Q: What does rev-vdW-DF2 give for the (100) surface of Ca2Pd2Ge (space group C2/c) (9.4 Å film)?
A: The work function Φ is 2.88 eV.

Q: What does HSEsol give for rutile-type iridium oxide?
A: The density of states N(E) averaged over approximately EF ± 0.4 eV is 0.355 states/eV per atom.

Task: estimate the r2SCAN+rVV10 result for Se_O (site 2 of 4) in Bi2SrO4 (space group C2/m) (1 out of 16).
Answer: mean dopant–nearest-neighbour distance 2.584 angstrom and per-atom volume change ΔV/V0 10.51 %

Task: estimate the DFT-LDA result for B substituting for C (site 2 of 3) in Zr8C5N3 (space group R-3m) (1 in 10) (remark: doubtful: it includes the strain energy of another functional's geometry).
Answer: substitutional energy 0.88 eV

Q: What does HSE06 hybrid DFT give for Zr2Mn2AgLiS8 (space group Imm2) (remark: not the ground state)?
A: The net magnetic moment μ is 0.57 Bohr magnetons per atom.

Q: What does r2SCAN meta-GGA give for Sc4GeN3 (space group P6_3/mmc)?
A: The lattice parameter a is 3.211 angstrom and the c-axis lattice parameter is 23.88 angstrom.

Task: estimate the r2SCAN meta-GGA result for Cd substituting for Ag in PtPd9Ag2 (space group P4/mmm) (1 in 4).
Answer: lattice parameter a 3.924 angstrom, c-axis lattice parameter 11.97 angstrom, doped-site bond distance d_avg, averaged over the 12 nearest neighbours 2.803 angstrom and per-atom volume change ΔV/V0 0.430 %

Task: estimate the GW (G0W0 from r2SCAN) result for Pb substituting for Si (site 5 of 5) in Si5GeSn4 (space group C2) (1 in 15).
Answer: theoretical widest DOS gap near the Fermi level EF 0.480 eV and theoretical ε(lowest unoccupied) − ε(highest occupied) 0.480 eV

Q: What does GGA-PBEsol give for the (10-10) surface of Ca3N2 (space group R-3c) (5.3 Å film)?
A: The work function Φ is 2.61 eV.

Q: What does HSE06 hybrid DFT give for the (010) copper molybdate-III surface (9.7 Å thick film) (remark: not the ground state; doubtful: two programs disagree under PBEsol)?
A: The maximum local spin moment is 0.782 μ_B.

Task: estimate the TM result for Zn2Pu (space group Fd-3m).
Answer: density of states N(E) averaged over approximately EF ± 0.4 eV 1.670 states/eV per atom, DOS spin polarization near EF 65.37 % and maximum local spin moment 5.216 μ_B

Q: What does r2SCAN+SOC give for the (001) IrMoTi3 surface (space group Cmcm) (4.4 Å thick film) (remark: doubtful: it includes the strain energy of another functional's geometry)?
A: The surface energy is 2.29 J/m2.